DFT results

WC run on ordered AuHgScTe0.5S2.5 (P1) (remark: doubtful: it includes the strain energy of another functional's geometry) finished: energy of formation = -0.67 eV/atom
DFT (PBEsol) run on KLi2P (R-3m) finished: energy of formation = -0.55 eV/atom
DFT (PBEsol) run on Zn4Si (I4/m) finished: energy of formation = 0.13 eV/atom
vdW-DF3-opt2 run on ordered In0.5Ga0.5AlBSb3 (Cm) (remark: doubtful: it includes the strain energy of another functional's geometry) finished: energy of formation = 0.22 eV/atom
PET-MAD-S 1.6 (machine-learned potential) run on In2Sn (C2/m) finished: energy of formation = 0.07 eV/atom
mBEEF run on O6Pd2PtRh3 (C2/m) (remark: doubtful: it includes the strain energy of another functional's geometry) finished: energy of formation = -0.81 eV/atom
OFR2 run on TaTi5 (Cmmm) (remark: doubtful: it includes the strain energy of another functional's geometry) finished: energy of formation = 0.12 eV/atom
LAK run on ordered ZnS0.25Se0.5Te0.25 (R3m) (remark: doubtful: it includes the strain energy of another functional's geometry) finished: energy of formation = -0.83 eV/atom
LAK run on CoHf2 (I4/mcm) finished: energy of formation = -0.10 eV/atom
DFT (PBEsol) run on GeZn (Cm) finished: energy of formation = 0.20 eV/atom
r2SCAN+SOC run on CdSnTe4Zn2 (C2/m) (remark: doubtful: it includes the strain energy of another functional's geometry) finished: energy of formation = -0.28 eV/atom
HSE06 hybrid DFT run on AgInMn2Te4 (I-42m) finished: energy of formation = -0.57 eV/atom
r2SCAN+D3(BJ) run on TiZr2S2Se4 (C2/m) finished: energy of formation = -1.57 eV/atom
rev-vdW-DF2 run on In6LuO2Sc (Fm-3m) (remark: doubtful: it includes the strain energy of another functional's geometry) finished: energy of formation = -0.38 eV/atom
DFT-LDA run on IrCu2Al3 (Cmmm) (remark: doubtful: it includes the strain energy of another functional's geometry) finished: energy of formation = -0.46 eV/atom
DFT (PBEsol) run on HfMgO6ScY (R3) finished: energy of formation = -3.39 eV/atom
TM run on Al2Co2Ge (P-3m1) finished: energy of formation = -0.41 eV/atom
r2SCAN+SOC run on Pb2SSe2Zn (Imm2) finished: energy of formation = -0.61 eV/atom
DFT-LDA run on NiRh2Ti3 (P4/mmm) (remark: doubtful: it includes the strain energy of another functional's geometry) finished: energy of formation = -0.61 eV/atom
DFT-LDA run on ordered Cs0.5Rb0.5CdP (P4mm) (remark: doubtful: it includes the strain energy of another functional's geometry) finished: energy of formation = -0.36 eV/atom
HSE06 hybrid DFT run on CsCuSe (Cmcm) finished: energy of formation = -0.85 eV/atom
vdW-DF3-opt2 run on AgBr12Ta2 (P-1) finished: energy of formation = -1.05 eV/atom
rVV10 run on As3PSe6 (Pm) finished: energy of formation = -0.07 eV/atom
DFT-LDA run on Nb2O7Sn2 (C2/m) (remark: doubtful: it includes the strain energy of another functional's geometry) finished: energy of formation = -2.39 eV/atom
r2SCAN+rVV10 run on Ir4NiAu (P4/mmm) finished: energy of formation = 0.17 eV/atom
r2SCAN+rVV10 run on ordered Mg0.25Zn0.75S0.5Se0.5 (R3m) finished: energy of formation = -1.05 eV/atom
HSE06 hybrid DFT run on AuLaY4 (P4/mmm) (remark: doubtful: it relaxed to a cell whose proportions differ from the given one's by over 8%) finished: energy of formation = -0.25 eV/atom
DFT-LDA run on AuBa2P (R3m) (remark: doubtful: it includes the strain energy of another functional's geometry) finished: energy of formation = -0.77 eV/atom
PET-OMAD-S (machine-learned potential) run on CsScSe2 (R-3m) finished: energy of formation = -1.61 eV/atom
DFT (PBEsol) run on magnesium metasilicate (Ibam) finished: energy of formation = -2.82 eV/atom; vs observed: MgSiO3 (orthoenstatite, Pbca): formation enthalpy -1546 kJ/mol (298 K)
DFT-LDA run on Mo3S4SeTe (Cm) (remark: doubtful: it includes the strain energy of another functional's geometry) finished: energy of formation = -0.88 eV/atom
RPA@r2SCAN run on ordered Sn0.5Ge0.5O2 (I4_1md) finished: energy of formation = -1.86 eV/atom